Simulation summary

| Formula | Space group | Method | Remark | Mixing energy relative to InBi and InP in the P42/mnm structure [meV atom⁻¹] |
|---|---|---|---|---|
| In8Bi3P5 | C2 | PET-OMat-S (machine-learned potential) | doubtful: the cell and its end members may not have kept one structure | 69.12 |
| In8Bi7P | Imm2 | r²SCAN | - | 30.91 |